compound  symmetry  system  method  remark  E$_{form}$ [eV per atom]
Ba$_2$SnTiO$_6$  P4/mmm  P4/mmm before relaxation  r2SCAN meta-GGA  -  -2.9
SiSn  R3m  -  PET-MAD-S 1.6 (machine-learned potential)  -  0.2
Ti2CoCu  P21/m  -  r2SCAN meta-GGA  -  -0.1
Hf$_2$Zr$_4$C$_3$N$_3$  Cm  -  MACE-MPA-0 (machine-learned potential)  -  -1.4
Ba2AlTaO6  P4/mmm  -  DFT (PBEsol)  doubtful: it includes the strain energy of another functional's geometry  -3.3
NbRu  R$\bar{3}$m  -  SevenNet-0 (machine-learned potential)  -  -0.1
Co2IrAg  Pmm2  -  optB88-vdW  doubtful: it includes the strain energy of another functional's geometry  0.4
GaBSb$_2$  P$\bar{6}$m2  -  rev-vdW-DF2  -  0.8
In$_2$PSb  P$\bar{4}$m2  -  DFT (PBEsol)  -  -0.1
IrPt3GeSi3  Pm  -  r2SCAN meta-GGA  doubtful: it includes the strain energy of another functional's geometry  -0.7
In$_4$BAsSb$_4$  R3m  -  vdW-DF-cx  -  0.2
Cr3TaNb2C6  P-6  -  DFT (PBEsol)  -  0.1
MgZn2O3  Cm  Cm order with 39% unlike pairs  DFT (PBEsol)  doubtful: it includes the strain energy of another functional's geometry  -1.8
Eu$_2$IrIn$_8$  P4/mmm  -  PBE+U  -  -0.3
Fe$_2$RuNi$_2$  R$\bar{3}$m  -  MACE-MPA-0 (machine-learned potential)  -  0.1
La$_4$P$_2$Te$_3$  P$\bar{6}$m2  -  DFT (PBE)  -  -1.0